Compound & Case & Theory & Remark & log10 of the ratio of the uptake rate on bare Si to that on Si2N2O at 250 °C & log10 of the ratio of the uptake rate on bare Si to that on Si2N2O at 400 °C & log10 of the ratio of the uptake rate on bare Si to that on Si2N2O at 550 °C \\
\hline
bare Si(100), with buckled dimers (p(2×2)) versus amorphous Si2N2O with 1.7 NH2, 3.4 OH and 3.4 NH per nm² & initial uptake of SnCl4 with no inhibitor, gas-phase precursor at a pressure of 10 Pa & transition-state theory on HSE06-D3(BJ)//r2SCAN+rVV10 (no better than guessing on published processes) & r2SCAN+rVV10 missed its lab check on sticking probabilities; first steps on ideal surfaces, not a film's selectivity; one patch of a glass that a learned potential made; the slab has a lower form; this approach missed its lab check on selectivity; uptake on Si2N2O may be too high; uptake on bare Si may be too high & 1.1 & 1.8 & 2.4 \\